DFT results

r2SCAN, of the electrons alone, at long wavelengths run on Ba2ThTiO6 in R-3 finished: refractive index = 2.176, double refraction = 0.013
r2SCAN, of the electrons alone, at long wavelengths run on KLuInF7 in Amm2, no. 38 finished: refractive index = 1.468, double refraction = 0.018